r²SCAN with semicore states predicts that an In atom (bonded to 5 O at 2.00 to 2.43 Å) in amorphous indium-gallium oxide (2:1 In:Ga) (no defects, quench #7) (remark: such values missed their lab check, which had only other elements; a learned potential made the glass) has a C_Q (e²qQ/h) of ¹¹⁵In of -306 MHz.